one F atom replacing one O atom in amorphous In-Zn oxide (In:Zn atomic ratio 2:1), mean over sites, Fermi level at the conduction band minimum, against ½F2 and ½O2 by DD-PBE0 (remark: a learned potential made the glass; not checked against measurements; only 8 of 16 sites gave a value; the sites that gave a value needn't be typical; some sites trap no further electrons; some of its traps are shallow in r2SCAN, and may ionise in a larger cell) => formation energy (charge -1) 0.38 eV
H/Si(100)-(2×1) with H-Si-Si-H dimers, etch step (*Si)2(*SiH)Si(OH) + H2O(g) + NH3(g) → (*Si)(*SiH)Si(OH)2 + *SiH + NH3(g) (H2O breaking the Si-Si back bond, with NH3 as the proton's relay), 1.18 nm² cell by RPBE//r2SCAN+rVV10 (remark: r2SCAN+rVV10 missed its lab check on barriers; a higher saddle may lie on the way; the saddle covers only a later part of the step; the saddle covers only part of the step) => reverse barrier (from the adsorbed products) 1.35 eV
gas-phase reaction Al(CH3)2F → Al(CH3)2 + F by CCSD(T)//PBE0-D3(BJ) (remark: not checked against measurements) => reaction enthalpy at 298 K 672.9 kJ/mol
MoCl4 on the Si-terminated (110) surface of Mo5Si3 by detailed balance with unit sticking on rev-vdW-DF2 (remark: this method missed its lab check on binding energies; a bond is so stretched that an adsorbate may be little more than its pieces; some starts fell apart, so it may be short-lived) => log10 of the desorption rate constant in s⁻¹ (200 °C) -19.1, log10 of the desorption rate constant in s⁻¹ (300 °C) -12.5, log10 of the desorption rate constant in s⁻¹ (400 °C) -7.9
reduced-density amorphous InGaZnO4 (ρ = 4.75 g cm⁻³), Zn atom (neighbours O at 1.89, 1.91, 2.04 and 2.12 Å; nearest metal Ga at 3.05 Å; 2.32 Å from the defect) at interstitial H (charge +1; as a hydroxyl; nearest metals Zn at 2.3 Å, Zn at 2.4 Å, In at 2.6 Å, Zn at 2.7 Å and Ga at 2.9 Å) by HSE06 ΔSCF on r2SCAN geometries (remark: not checked against measurements; a learned potential made the glass; without the cell's charged background, about 0.2 eV higher per unit of positive charge) => core-level Zn 2p binding-energy shift (relative to its element's mean in the defect-free film) 0.15 eV
reaction Rh(hfac)(CO)2(g) + 1/2 H2(g) + 2 O2(g) → Rh(s) + CF3CHO(g) + CF2O(g) + 2 CO2(g) + 2 CO(g) + HF(g), hfac: hexafluoroacetylacetonate by rev-vdW-DF2 (remark: this method missed its lab check, putting depositions too far uphill) => electronic reaction energy -6.76 eV, reaction free energy with each gas at 1 bar (200 °C) -9.53 eV, reaction free energy with each gas at 1 bar (300 °C) -10.08 eV, reaction free energy with each gas at 1 bar (400 °C) -10.63 eV
elementary step SiH2I* + * → SiH2* + I* on Mo(321) by optB88-vdW//rev-vdW-DF2 (remark: the same calculation in rev-vdW-DF2 missed its lab check; the saddle is mainly another motion than the bond's breaking) => activation barrier from the adsorbed reactant 0.12 eV
gas-phase dissociative ionization e⁻ + HfCl3(OSiMe3) → HfCl3⁺ + OSiMe3 + 2 e⁻ by PBE0-D3(BJ)//ωB97X-D3(BJ) (remark: not checked against measurements) => thermochemical threshold energy at 0 K 13.79 eV
amorphous SiO2 with 4.1 OH per nm², inhibitor layer of 1,3-dimethylimidazol-2-ylidene (bound by IMe + H* → C5H9N2*), 1.45 nm² cell by HSE06-D3(BJ)//r2SCAN+rVV10 (remark: r2SCAN+rVV10 missed its lab check on layers' densities and losses; one more molecule would fit; one patch of a glass that a learned potential made; the slab has a lower form) => reaction energy per added molecule (from 0 to 0.7 per nm²) -2.26 eV, reaction energy per added molecule (from 0.7 to 1.4 per nm²) -1.51 eV
second transition state in the aqueous oxidation of the Ge-Si bond of Ge(SiH3)(OH)2-SiH3 (a cluster model of SiGe) by H2O2, 2 further explicit waters, etchant at 1 mol/L, multistep oxidation; at this point: H transfer by B3LYP-D4/C-PCM => Ge-Si distance (bond to the leaving group) 2.430 Å, magnitude of the imaginary frequency 407 cm-1
the reaction SiBr2Cl2* → SiBrCl2* + Br* on Si-terminated tetragonal MoSi2(112) by harmonic transition-state theory on rev-vdW-DF2 (remark: this method missed its lab check on barriers) => log10 of the forward rate constant in s⁻¹ (200 °C) 8.2, log10 of the forward rate constant in s⁻¹ (300 °C) 9.0, log10 of the forward rate constant in s⁻¹ (400 °C) 9.5, log10 of the backward rate constant in s⁻¹ (300 °C, per site at unit coverages) -4.9, log10 of the reaction probability per collision from the gas (300 °C) -4.1
(2×2)-O/Ru(0001) (0.25 ML, hcp hollow), surface Ru atom (bonded to O and 9 Ru, and to C of the adsorbate; 1.0 Å below the adsorbate-free surface's top heavy atom) beside the adsorbed product of the step Ru(EtCp)2 → Ru(EtCp)* + EtCp*, coverage 0.99 per nm² by r2SCAN ΔSCF on r2SCAN+rVV10 geometries (remark: its lab check passed, but had no case like this; the product may have lower forms) => core-level Ru 3d5/2 binding energy (from the Fermi level, calibrated to one measured line) 279.91 eV, core-level Ru 3d5/2 binding-energy shift (relative to the substrate's own line) -0.09 eV, initial-state part of the Ru 3d5/2 shift (relative to the substrate's own line) -0.03 eV, final-state (screening) part of the Ru 3d5/2 shift (relative to the substrate's own line) -0.06 eV
oxygen vacancy near the a-Al2O3/a-SiO2 interface, 2.6 Å into the amorphous Al2O3 from interface 1, at a site bonded to 3 Al by HSE06 (remark: one site in one model; this method missed its lab check) => isotropic Al-27 hyperfine coupling of the atom with the most spin (charge state -1) 1065.1 MHz
third intermediate in the aqueous oxidation of the Ge-Si bond of GeH2(SiH3)-SiH3 (a cluster model of SiGe) by H2O2 with F⁻, 3 further explicit waters, etchant at 1 mol/L, its parts already together, multistep oxidation; at this point: with the bond broken and nothing in its place by ωB97M-V/SMD//B3LYP-D4 => intrinsic atomic orbital charge on the central Ge -0.45 e, intrinsic atomic orbital charge on the leaving Si 1.06 e
W2(O2CCF3)4(s) → W2(O2CCF3)4(g), molecules joined by long bonds, space group P-1, 1 formula unit per primitive cell, hypothetical packing copied from the Mo analogue by rev-vdW-DF2 (remark: this method missed its lab check on differences between like compounds) => change in zero-point energy on sublimation -2.9 kJ/mol
the gas-phase reaction [BH2(OiPr)]2 → 2 BH2(OiPr) by CCSD(T)//PBE0-D3(BJ) (remark: not checked against measurements) => dissociation enthalpy at 298 K 51.2 kJ/mol
amorphous In-Ga-Zn-O (In:Ga:Zn = 2:3:1), O atom (neighbours Ga at 1.90 Å (which has 3 O), Zn at 1.94 Å (4 O), In at 2.13 Å (5 O); 1.94 Å from the defect) at an O vacancy (charge 0; the missing O was bonded to 2 In, 1 Ga and 1 Zn; nearest metals Ga at 1.6 Å, In at 1.7 Å, Zn at 2.1 Å, In at 2.5 Å and In at 3.5 Å) by HSE06 on r2SCAN geometries (remark: such values missed their lab check; a learned potential made the glass) => quadrupole coupling C_Q of ¹⁷O 4.63 MHz, field-gradient asymmetry η 0.64
HF adsorbed on H-terminated Ge(100)-(2×1) with one H per dimer atom, coverage 0.78 per nm², intact by r2SCAN+rVV10 => net Bader charge on the adsorbate -0.05 e, vacuum level shift on adsorption 0.04 eV
the gas-phase reaction BH2I → BH + HI by transition-state theory on ωB97M-V//PBE0-D3(BJ) (remark: not checked against measurements; the saddle lies below the separated products) => log10 of the high-pressure rate constant in s⁻¹ (200 °C) -30.0, log10 of the high-pressure rate constant in s⁻¹ (300 °C) -22.1, log10 of the high-pressure rate constant in s⁻¹ (400 °C) -16.6
an O vacancy in amorphous Ga2O3, mean over sites by HISS (remark: a learned potential made the glass; not checked against measurements; in r2SCAN it would probably ionise first at most sites; a larger cell would probably lower r2SCAN's barrier at most sites) => lowest single-hop barrier (charge 0, the vacancy moves) 2.28 eV
initially clean (100) surface of MgO after 0.7 O per nm² have each been replaced by 2 Br, removal of one surface atom as MgBr2(g), 1.41 nm² cell by r2SCAN+rVV10 (remark: not checked against measurements; an upper bound) => removal energy (at the easiest site found, with any ligands taken from the surface) 5.78 eV
Sr2Rh5B4 (space group Fmmm), r2SCAN structure, axes a < b < c by r2SCAN => mean Fermi velocity 4.31 ×10⁵ m/s
gas-phase ion-pair formation e⁻ + SH(OMe) → SH⁻ + OCH3⁺ (rearranged) + e⁻ by r2SCAN-D4//ωB97X-D3(BJ) (remark: not checked against measurements) => thermochemical threshold energy at 0 K 7.53 eV
O interstitial in an amorphous In-Ga mixed oxide (In:Ga = 3:1 by moles of metal), at a site where it rests at charge 0 as a peroxide ion, with O bonded to In at 2.23 Å, In at 2.24 Å, and O bonded to In at 2.07 Å, In at 2.17 Å by HSE06 (remark: a learned potential made the glass; not checked against measurements, and a related check on crystals missed; a single hole may be bound too weakly; one site in one model) => transition level below conduction band (0/-1) 0.07 eV, transition level below conduction band (-1/-2) 1.26 eV, transition level above valence band (0/-1) 2.21 eV, transition level above valence band (-1/-2) 1.02 eV
the Σ5 (001) twist grain boundary in fcc Cu by r2SCAN (remark: not checked against measurements) => work of separation 2.66 J/m²
bare W(110), Cl atom (in Cl3W; bonded to W, and to 2 W of the surface) of reacted WCl5 (split into Cl3W (on W) and 2 × Cl (on W)), coverage 0.88 per nm² by r2SCAN on r2SCAN+rVV10 geometries (remark: other products may be lower) => Bader charge of Cl (ground state) -0.61 e, Bader charge of Cl (with the core hole, counting its charge) -0.11 e, adsorbate's gain of Bader electrons with the core hole (which overstates the charge transfer) 0.66
one Fe atom on free-standing monolayer h-BN with a six-atom hole (one ring) whose 6 rim atoms each carry one H by HSE06+rVV10 on r2SCAN+rVV10 geometries (remark: the same calculation in r2SCAN+rVV10 missed its lab check) => binding energy (at its deepest site, against the free atom, positive if bound) 0.18 eV, energy relative to an adatom on the pristine sheet (at its deepest site) -0.19 eV
initially bare monoclinic ZrO2(-111), after replacing 5.3 O per nm² by 2 F each, 1.33 nm² cell by RPBE//r2SCAN+rVV10 => shift of the vacuum level from the unmodified surface (against the potential deep in the slab) 1.78 eV
Al2Ti (space group Cmmm, no. 65), stoichiometric crystal, with the a axis shorter than b by PBEsol + transition-state theory with r2SCAN vibrations (remark: the same calculation in r2SCAN missed its lab check on diffusion in compounds; a lower path may exist) => Arrhenius activation energy at 300 °C of the net-transport (not tracer) diffusivity of whole formula units (along b) 3.75 eV, log10 of the net-transport (not tracer) diffusivity of whole formula units in cm²/s at 100 °C (along b) -50.6, log10 of the net-transport (not tracer) diffusivity of whole formula units in cm²/s at 300 °C (along b) -32.9, log10 of the net-transport (not tracer) diffusivity of whole formula units in cm²/s at 400 °C (along b) -28.0
gas-phase addition reaction of MoOCl4 with N2H4 giving Mo(NH2NH)(OH)Cl4 by ωB97X-D3(BJ) => reaction entropy at 298 K and 1 bar -174.3 J/(mol K), zero-point contribution to the reaction enthalpy 7.9 kJ/mol
nickel–selenium neutral-atom pair in isolation, lowest electronic state found, relative to the separate atoms by scalar-relativistic Hartree-Fock (remark: not checked against measurements) => interaction energy (1.2 Å apart) 40.48 eV, interaction energy (1.3 Å apart) 26.08 eV, interaction energy (1.4 Å apart) 16.84 eV, interaction energy (1.5 Å apart) 10.80 eV, interaction energy (1.6 Å apart) 6.790 eV, interaction energy (1.8 Å apart) 2.249 eV
the gas-phase reaction AsCl2Br → AsCl2 + Br by PBE0-D3(BJ) => bond dissociation enthalpy at 298 K 252.3 kJ/mol, reaction entropy at 298 K and 1 bar 128 J/(mol K)